Simulation summary

At the DFT (r2SCAN) level, ZrNi15Sb4 (space group P2/c) shows a volume of 12.6 Å³ per atom.

At the DFT (r2SCAN) level, La7Ga16RuO36 (space group P1) (remark: the magnetic order is undecided) shows a largest atomic moment of 0.61 μB, a magnetisation of 0.02 T and a lead of parallel spins over the best other order of 0.0 meV per magnetic atom.